DFT results

[HSE06] AsCu3S4 [P-43m, No. 215], +2.4% biaxial strain parallel to (001): lowest zone-center optical phonon frequency (negative if imaginary) = 64.14 cm⁻¹